First-principles data

When a near-interface O dangling-bond defect (O bonded to two Hf) with additional H in a-HfO2/monolayer MoS2 (1.2 Å into the a-HfO2 from interface 2) is calculated with HSE06+D3(BJ) (remark: one site in one model; a lower structure may be missing; not checked against measurements), the binding energy (positive if bound) relative to interstitial H 5.4 Å into the amorphous HfO2 (Fermi level at mid-gap of monolayer MoS2) is 0.41 eV and the binding energy (positive if bound) relative to interstitial H 5.4 Å into the amorphous HfO2 (Fermi level at the CBM of monolayer MoS2) is 0.41 eV.